Computed values

Crystal & Symmetry & System & Theory & Workfunction [eV] \\
\hline
(010)-oriented orthorhombic PtIrGeSi surface & Pmc21 & film thickness 12.2 Å & PBE & 4.87 \\